First-principles data

r²SCAN+rVV10 gives the reaction Mg (adatom) + In (top layer) → Mg (top layer) + In (adatom) (incorporation of an adatom) on clean (11-20) surface of InN (1.40 nm² cell) a mean Mg–host bond length (Mg as an adatom) of 2.83 Å and an average bond length between Mg in the topmost layer and the host atoms of 2.37 Å.